DFT results

Within r2SCAN meta-GGA, Pb2ZnSe2Te (P-3m1) (on the lattice of Pb2CdSe2Te) is found to have a softest optical mode frequency at q = 0 (negative if unstable) of -72.73 1/cm.

rhombohedral Bi₂CuRuO₆ (R3) (2 GPa) was studied in PET-OMat-S (machine-learned potential) (remark: not the ground state), where its softest optical mode frequency at q = 0 (negative if unstable) equals 73.38 1/cm.

Within DFT (PBEsol), tetragonal AlFeRh₂ (P4/mmm) is found to have a softest optical mode frequency at q = 0 (negative if unstable) of 126.5 1/cm.

Within DFT (PBEsol), tetragonal ScAgS₂ (P4̄m2) is found to have a softest optical mode frequency at q = 0 (negative if unstable) of 39.02 1/cm, a mean clamped-ion dielectric constant of 7.016, a static refractive index n(0) averaged over directions of 2.649 and an extraordinary minus ordinary refractive index of 0.003.

Within HSE06 hybrid DFT, tetragonal Rh₄TiIn₃ (P4/mmm) is found to have a softest optical mode frequency at q = 0 (negative if unstable) of 104.1 1/cm.

trigonal Cu₂CdBaP₂ (P3̄m1) was studied in r2SCAN meta-GGA, where its softest optical mode frequency at q = 0 (negative if unstable) equals 77.70 1/cm.

Within DFT (PBEsol), hexagonal Ni₆NbSi (P6̄m2) is found to have a softest optical mode frequency at q = 0 (negative if unstable) of 100.6 1/cm, a phonon-limited basal-plane resistivity at 300 K of 33.35 micro-ohm cm, a phonon-induced electrical resistivity in the c direction at 300 K of 9.831 micro-ohm cm, an EPC constant λ of 0.128 and a conduction-electron mean free path at 300 K of 11.06 nm.

Within MACE-MPA-0 (machine-learned potential), rhombohedral Mg₅SSeTe₃ (R3m) is found to have a softest optical mode frequency at q = 0 (negative if unstable) of 26.47 1/cm.

Within PET-MAD-S 1.6 (machine-learned potential), monoclinic AgFrF₅ (C2/m) (+2% biaxial strain parallel to (010)) is found to have a softest optical mode frequency at q = 0 (negative if unstable) of -89.64 1/cm.

Within BEEF-vdW, L12 Pt₃Hf (Pm3̄m) is found to have a softest optical mode frequency at q = 0 (negative if unstable) of 107.4 1/cm.

orthorhombic AuCs₂As (Cmcm) (+0.75% biaxial strain parallel to (001)) was studied in DFT (PBEsol), where its softest optical mode frequency at q = 0 (negative if unstable) equals 33.30 1/cm.

Within SevenNet-l3i5 (machine-learned potential), GaAlNP (P3m1) (-2.25% uniaxial strain along [11-20], other dimensions held) is found to have a softest optical mode frequency at q = 0 (negative if unstable) of 59.14 1/cm.